orthorhombic CTe2 [Pnma]
functional: PBEsol
remark: doubtful: it includes the strain energy of another functional's geometry
ΔHf: 1.30 eV atom⁻¹

rhombohedral CrMoSi3C5 [R3m]
functional: r²SCAN
ΔHf: 0.06 eV atom⁻¹

tetragonal Sr2FeMoO6 [P4/mmm]
functional: PBEsol
ΔHf: -2.34 eV atom⁻¹

trigonal ordered Ga0.25Al0.75As0.25Sb0.75 [P3m1]
functional: r2SCAN-L
remark: doubtful: it includes the strain energy of another functional's geometry
ΔHf: -0.28 eV atom⁻¹

tetragonal AgCuHgSnTe4 [I-4]
functional: rMS-RPBEl
remark: doubtful: it includes the strain energy of another functional's geometry
ΔHf: -0.16 eV atom⁻¹

SrNiMnGe2 [I-4m2]
functional: PBEsol
ΔHf: -0.42 eV atom⁻¹

Fe9Al2Ge [P-3m1]
functional: r²SCAN
ΔHf: -0.14 eV atom⁻¹

trigonal Fe9Al2Zn [P-3m1]
functional: PBEsol
ΔHf: -0.10 eV atom⁻¹

monoclinic CaSc2TiP4 [P2/m]
functional: MACE-MPA-0 (machine-learned potential)
ΔHf: -1.21 eV atom⁻¹

tetragonal Ta7Ru [I4/mmm]
functional: HSE06
remark: doubtful: it includes the strain energy of another functional's geometry
ΔHf: -0.19 eV atom⁻¹

tetragonal Ni4GaSn2Sb [I4/mmm]
functional: r2SCAN+rVV10
ΔHf: 0.14 eV atom⁻¹

cubic Cs3RhH6 [Fm-3m]
functional: PBEsol
ΔHf: -0.36 eV atom⁻¹

Mg8Ag6AlGa [I4/mmm]
functional: PBEsol
ΔHf: -0.19 eV atom⁻¹

hexagonal Na2AgAuTe2 [P-6m2]
functional: LDA
ΔHf: -0.48 eV atom⁻¹

tetragonal NaBeAs [P4/nmm]
functional: PBEsol
ΔHf: -0.38 eV atom⁻¹

cubic Co3Ga [Fm-3m]
functional: WC
ΔHf: -0.10 eV atom⁻¹

monoclinic TaMo2S4 [C2/m]
functional: LDA
remark: doubtful: it includes the strain energy of another functional's geometry
ΔHf: -0.96 eV atom⁻¹

monoclinic TaMo [C2/m]
functional: optPBE-vdW
ΔHf: -0.16 eV atom⁻¹

trigonal TiV3S5Te3 [P3m1]
functional: rev-vdW-DF2
ΔHf: -0.81 eV atom⁻¹

trigonal Sr2Ni3 [P-3m1]
functional: PBEsol
ΔHf: -0.08 eV atom⁻¹

tetragonal Al7AsSb6 [I-4m2]
functional: PBEsol
ΔHf: -0.14 eV atom⁻¹

orthorhombic ordered LuSc3Sb0.5As3.5 [Imm2]
functional: PET-MAD-S 1.6 (machine-learned potential)
ΔHf: -1.55 eV atom⁻¹

monoclinic La2AgP2O [C2/m]
functional: SevenNet-0 (machine-learned potential)
ΔHf: -1.70 eV atom⁻¹

cubic KHgCl3 [Pm-3m]
functional: vdW-DF3-opt2
ΔHf: -1.24 eV atom⁻¹
measured: KHgCl3 (phase not stated): formation enthalpy -671.1 kJ/mol

CsBiF4 [C2]
functional: HSE06
remark: doubtful: it relaxed to a cell whose proportions differ from the given one's by over 8%
ΔHf: -2.62 eV atom⁻¹

rhombohedral Na4HgP2 [R-3m]
functional: PET-OMAD-S (machine-learned potential)
ΔHf: -0.35 eV atom⁻¹

triclinic C12H16Cl2AuN4O8 [P-1]
functional: r²SCAN
remark: doubtful: it includes the strain energy of another functional's geometry
ΔHf: -0.12 eV atom⁻¹

tetragonal ordered NaZnAs0.5P0.5 [P-4m2]
functional: vdW-DF-C09
remark: doubtful: it includes the strain energy of another functional's geometry
ΔHf: -0.25 eV atom⁻¹

orthorhombic Cu2SiSe2Te [Imm2]
functional: r²SCAN
ΔHf: -0.28 eV atom⁻¹

tetragonal W2CoPtNi2 [P4mm]
functional: WC
remark: doubtful: it includes the strain energy of another functional's geometry
ΔHf: 0.02 eV atom⁻¹

Ag5FCl4 [I4/mmm]
functional: SevenNet-l3i5+D3(BJ) (machine-learned potential)
ΔHf: -0.54 eV atom⁻¹

orthorhombic ordered Cd0.25Mg0.75S0.75Se0.25 [Amm2]
functional: PBEsol
ΔHf: -1.17 eV atom⁻¹